* niobium nitride (I41md), (001) biaxial strain, ε = -1.2%: PBEsol+DMFT largest lasting moment of a d shell in the paramagnet 0.000 μB, largest instantaneous moment of a d shell 1.570 μB
* HfPdAgSn (F-43m): PBEsol+DMFT largest lasting moment of a d shell in the paramagnet 0.008 μB, largest instantaneous moment of a d shell 0.733 μB, mass enhancement of the quasiparticles 1.004
* WMoRhAl9 (P312): PBEsol+DMFT largest lasting moment of a d shell in the paramagnet 0.146 μB, largest instantaneous moment of a d shell 1.773 μB, mass enhancement of the quasiparticles 1.065
* titanium arsenide (P63/mmc), uniaxial strain ε = +1.5% along [11-20]: PBEsol+DMFT largest lasting moment of a d shell in the paramagnet 0.132 μB, largest instantaneous moment of a d shell 1.617 μB, mass enhancement of the quasiparticles 1.202